Calculated properties

cubic GaSb, nitrogen on the antimony site (N_Sb) / HSE06 / lowest stable charge: -1 e
quartz (O2Si) (space group P3_221, no. 154), gallium on the silicon site (Ga_Si), total spin moment of 1 μB in the 0 charge state and 0 μB in the -1 charge state / HSE06 (remark: such energies were too low in their lab check) / vertical emission energy if radiative (electron capture at charge 0): 4.81 eV / vertical photoionization energy (electron release from charge -1): 7.31 eV / vertical emission energy if radiative (hole capture at charge -1): 0.52 eV / vertical photoionization energy (hole release from charge 0): 3.01 eV
amorphous Ga-Zn-O with Ga:Zn = 5:1, Zn atom (bonded to 5 O; 3.99 Å from the defect) at an O vacancy (charge +2; the missing O was bonded to 4 Ga; nearest metals Ga at 1.9 Å, Ga at 2.1 Å, Ga at 2.2 Å, Ga at 2.4 Å and Ga at 3.6 Å) / LAK on r2SCAN geometries (remark: such values missed their lab check; a learned potential made the glass) / quadrupole coupling C_Q of ⁶⁷Zn: 33.9 MHz
Si(100)-(2×1), with one H on each dimer atom, etch step (*Si)SiCl3 + Cl(g) → *Si• + SiCl4(g) (Cl• breaking the last Si-Si back bond; once the site has reacted with 2 HCl), 1.18 nm² cell / rev-vdW-DF2//r2SCAN+rVV10 (remark: r2SCAN+rVV10 missed its lab check on barriers; a barrierless path may exist; its electronic state is in doubt; semilocal DFT tends to lower or remove radicals' barriers; the saddle covers only a later part of the step; the saddle covers only part of the step) / reverse barrier (from the adsorbed products): 1.32 eV
amorphous SiOCN network in which 11% of the atoms are hydrogen (simulation cell Si40O40N18C10H14), reaction Si-C + H2O → Si-OH + H-C of one molecule with one Si-C bond, at one 1.88 Å bond picked as typical, with the attacked Si bonded to 2 O, 1 N and 1 C, and the leaving C to 4 Si at angles of 105°, 111° and 122° to the bond / transition-state theory on r2SCAN+rVV10 (remark: not checked against measurements; the glass is a bond-switching model; may be several orders of magnitude too high; no tunnelling or back reaction) / log10 of the rate constant in s⁻¹ (once the molecule is beside the bond, 25 °C): -20.0 / log10 of the rate per bond in s⁻¹ (in equilibrium with the gas at 1 bar, 25 °C): -20.9
single Ni-for-Si substitution in the terminating Si plane of IrSi(011), indexed with b < a < c / rev-vdW-DF2 (remark: this method missed its lab check on pure metals) / substitution energy (Ni taken from ferromagnetic solid Ni, Si returned to solid Si): 2.14 eV / segregation energy (from the like site 4.5 Å deep, negative if this site is favored): -0.53 eV
3C-SiC (space group F-43m), interstitial H, 3C polytype, charge -1, Td symmetry, local vibrational mode: the only one, 3-fold degenerate / r²SCAN / share of the mode's kinetic energy (on the defect's H): 0.94
reaction 3 RhH(PF3)4(g) + 4 SiH4(g) → Rh3Si4(s) + 12 PF3(g) + 19/2 H2(g) / ωB97M-V with measured sublimation enthalpies and rev-vdW-DF2's formation energy of the solid (remark: this method missed its lab check) / reaction enthalpy at 298 K: -1.02 eV
amorphous Al2O3 film surface with an areal OH density of 7.2/nm², reaction O-H* + SiH3Cl → O-SiH2Cl* + H2, 10 Pa gas pressure, 1.11 nm² cell / transition-state theory on optB88-vdW//r2SCAN+rVV10 (remark: r2SCAN+rVV10 missed its lab check on sticking probabilities; a higher saddle may lie on the way; includes a surface proton's move; one patch of a glass that a learned potential made; other bonds change too; the slab has a lower form; with estimated vibrations) / log10 of the net rate per site in s⁻¹, ignoring competing reactions (150 °C): -0.8 / log10 of the net rate per site in s⁻¹, ignoring competing reactions (250 °C): -0.7 / log10 of the net rate per site in s⁻¹, ignoring competing reactions (350 °C): -0.6 / log10 of the net rate per site in s⁻¹, ignoring competing reactions (450 °C): -0.5
gas-phase dissociative ionization e⁻ + SiH(NHtBu) → Si(NHtBu) + H⁺ + 2 e⁻ / PBE0-D3(BJ)//ωB97X-D3(BJ) (remark: not checked against measurements) / thermochemical threshold energy at 0 K: 16.69 eV
cyclo[C(CH2CH3)CH2CH2CH2CH2]* + * → cyclo[C(CH2CH3)CH2CH2CH2CH]* + H* on NiSi(111) (Ni/Si-terminated) / r2SCAN+rVV10//rev-vdW-DF2 (remark: the same calculation in rev-vdW-DF2 missed its lab check) / activation barrier from the adsorbed reactant: 1.28 eV
gas-phase reaction GaMe2F → GaMe2 + F / PBE0-D3(BJ) / Ga-F distance to the leaving ligand in the reactant: 1.770 Å / total Wiberg-Mayer bond order to the leaving ligand: 0.67 / relaxed force constant of the bond that breaks: 357 N/m / Bader charge on the leaving ligand in the reactant: -0.76 e / electronic dissociation energy to unrelaxed fragments: 569 kJ/mol
aqueous-phase scission of the gallium–arsenic bond in Ga(OH)2(H2O)-AsH2 (a molecular model for GaAs) by HBr, 3 extra explicit H2O, [preassociated etchant] = 1 M, via initial coordination of the entering group to the metal / ωB97M-V/C-PCM//B3LYP-D4 (remark: this method missed its lab check; includes the metal's uptake of water; the metal may hold too few waters) / Gibbs energy of the reactant complex relative to the separated reactants (25 °C): -34.4 kJ/mol / Gibbs energy of the first transition state relative to the separated reactants (Ga-Br forms, 25 °C): -29.1 kJ/mol / Gibbs energy of the first intermediate relative to the separated reactants (with the bond whole and a new group other than water on the metal, 25 °C): -57.3 kJ/mol / Gibbs energy of the second transition state relative to the separated reactants (H transfer, 25 °C): 33.4 kJ/mol / Gibbs energy of the second intermediate relative to the separated reactants (with the bond whole and a new group other than water on the metal, 25 °C): 14.9 kJ/mol / Gibbs energy of the product complex relative to the separated reactants (25 °C): -35.0 kJ/mol
surface vacancy on fcc Ir(100), in a larger supercell of 175 lattice sites, no surface reconstruction / RPBE (remark: the same calculation in r2SCAN missed its lab check on pure metals' adatoms) / migration barrier: 1.27 eV
PhEt adsorbed on Mo(321), PhEt: ethylbenzene / optB88-vdW//rev-vdW-DF2 (remark: the same calculation in rev-vdW-DF2 missed its lab check on binding energies) / harmonic free energy of adsorption at 10 Pa (200 °C): -1.09 eV / harmonic free energy of adsorption at 10 Pa (300 °C): -0.80 eV / harmonic free energy of adsorption at 10 Pa (400 °C): -0.51 eV
splitting of AlH3(N(CH3)3)* into AlH3* and N(CH3)3* on the Al/Ir termination of IrAl(110) / harmonic transition-state theory on r2SCAN+rVV10//rev-vdW-DF2 (remark: the same calculation in rev-vdW-DF2 missed its lab check on barriers; a bond is so stretched that an adsorbate may be little more than its pieces; it probably has a faster way to split) / log10 of the backward rate constant in s⁻¹ (300 °C, per site at unit coverages): 7.4
the reaction SiClF3* → SiClF2* + F* on Si-terminated NiSi2(111) / harmonic transition-state theory on RPBE//rev-vdW-DF2 / log10 of the backward rate constant in s⁻¹ (300 °C, per site at unit coverages): -2.9 / log10 of the reaction probability per collision from the gas (300 °C): -16.1
N2OSi2 (space group Cmc2_1, no. 36), potassium on the silicon site (K_Si) / HSE06 (remark: the host's gap may be too narrow) / transition level above valence band (+2/+1): 0.93 eV / transition level below conduction band (+2/+1): 5.67 eV / transition level above valence band (+1/-1): 1.71 eV / transition level below conduction band (+1/-1): 4.88 eV / transition level above valence band (-1/-2): 2.67 eV / transition level below conduction band (-1/-2): 3.93 eV
gas-phase reaction Pt(CH3)3Cp → Pt(CH3)2Cp + CH3 / optB88-vdW//PBE0-D3(BJ) (remark: not checked against measurements) / reaction enthalpy at 298 K: 213.5 kJ/mol
gas-phase dissociative electron attachment e⁻ + ScCl3(NCMe) → ScCl3⁻ + MeCN, NCMe: acetonitrile / PBE0-D3(BJ)//ωB97X-D3(BJ) (remark: not checked against measurements) / thermochemical threshold energy at 0 K: -0.48 eV
Ni_Co in CoSi2(110) (Co/Si-terminated, site depth 3.8 Å) / RPBE on rescaled rev-vdW-DF2 geometries (remark: the same calculation in rev-vdW-DF2 missed its lab check on pure metals) / substitution energy (Ni taken from ferromagnetic solid Ni, Co returned to ferromagnetic solid Co): 0.05 eV
amorphous HfO2 film surface with an areal OH density of 6.7/nm², reaction O-H* + HfCp2Me2 → O-Hf(C5H5)Me2* + CpH (HfCp2Me2 = bis(cyclopentadienyl)dimethylhafnium) at a full inhibitor layer of trimethoxy(propyl)silane (bound by Si(nPr)(OMe)3 + H* → SiC5H13O2* + CH4O; 2.5 per nm²), less one molecule per cell,, supercell area of 1.19 nm² / optB88-vdW//r2SCAN+rVV10 (remark: not checked against measurements; from a constrained structure, not a true saddle; one patch of a glass that a learned potential made) / transition-state energy (relative to the separated reactants): 1.46 eV / activation barrier (from the adsorbed state): 2.73 eV / shift of the transition-state energy by the inhibitor (inhibited less uninhibited surface, each at its best site): 1.55 eV
gas-phase dissociative electron attachment e⁻ + LaCl3(OMe2) → LaCl2(OMe2) + Cl⁻ / PBE0-D3(BJ)//ωB97X-D3(BJ) (remark: not checked against measurements) / thermochemical threshold energy at 0 K: 1.96 eV
the gas-phase reaction BMe3(PH3) → BMe3 + PH3 / r2SCAN-D4//PBE0-D3(BJ) (remark: this method missed its lab check) / bond dissociation enthalpy at 298 K: 13.4 kJ/mol
β-Si3N4(0001) with surface group densities of 6.0 nm⁻² (OH) and 6.0 nm⁻² (NH), reaction O-H* + Ru(PhEt)(Et-chd) → O-Ru(PhEt)(Et-chd·H)* (Ru(PhEt)(Et-chd) = (1-ethyl-1,4-cyclohexadiene)(ethylbenzene)ruthenium), supercell area of 1.50 nm² / rev-vdW-DF2//r2SCAN+rVV10 (remark: not checked against measurements; the slab has a lower form) / reaction energy (from the separated reactants to the adsorbed products): -0.22 eV
CH3CH(CH2)NCHCNC(CH2)CH2 on Ni-terminated δ-Ni2Si(100), axes b < a < c / rev-vdW-DF2 (remark: this method missed its lab check) / formation energy (against CH4(g), NH3(g) and H2(g)): 8.40 eV
the reaction SiCl3CH3* → CH3* + SiCl3* on Ru/Si-terminated CsCl-type RuSi(110) / r2SCAN+rVV10//rev-vdW-DF2 (remark: not checked against measurements) / reaction energy (each species adsorbed separately): -0.30 eV
reduced-density amorphous InGaZnO4 (ρ = 4.75 g cm⁻³), In atom (with a share of the trapped electrons; neighbours O at 2.13, 2.15, 2.19, 2.22 and 2.46 Å; nearest metal Ga at 2.62 Å; 3.14 Å from the defect) at interstitial H (charge -1; as a hydroxyl; nearest metals Ga at 2.4 Å, Zn at 2.5 Å, In at 2.5 Å, Zn at 3.0 Å and In at 3.0 Å) / r2SCAN ΔSCF (remark: not checked against measurements; a learned potential made the glass; it may ionize in a larger cell; metals trap two of the electrons, and in HSE06 such forms are almost never as stable as charge +1; without the cell's charged background, about 0.2 eV higher per unit of positive charge) / core-level In 3d binding-energy shift (relative to its element's mean in the defect-free film): -0.78 eV
HCOOH* → COOH* + H* on Cu(111) / rev-vdW-DF2 (remark: not checked against measurements) / reaction energy (each species adsorbed separately): 0.39 eV
heavily doped β-Ga2O3 (C2/m) in which Zr occupies 1.67% of the Ga positions (N_Zr = 6.3×10²⁰ cm⁻³), charge-neutral periodic doping, site bonded to 6 oxygen atoms, cell fixed to the undoped r2SCAN lattice, no spin-orbit interaction / r²SCAN (remark: not checked against measurements) / Fermi level above the conduction band edge: 0.822 eV
gaseous VBr2 / ωB97M-V//PBE0-D3(BJ) / energy of the broken-symmetry doublet relative to the quartet: 78.1 kJ/mol
clean TiN(100) surface, reaction [C4H9S]* + W(CO)6 → [C4H9S]W(CO)5* + CO at a full inhibitor layer of butanethiol (bound by BuSH → C4H9S* + ½ H2; 5.6 per nm²), 10 Pa gas pressure, 1.78 nm² cell / transition-state theory on rev-vdW-DF2//r2SCAN+rVV10 (remark: not checked against measurements; from a constrained structure, not a true saddle; its electronic state is in doubt; the final products' energy is unknown; the reference layer relaxed to a lower form; with estimated vibrations) / log10 of the net rate per site in s⁻¹, ignoring competing reactions (150 °C): -63.8 / log10 of the net rate per site in s⁻¹, ignoring competing reactions (250 °C): -52.0 / log10 of the net rate per site in s⁻¹, ignoring competing reactions (350 °C): -43.9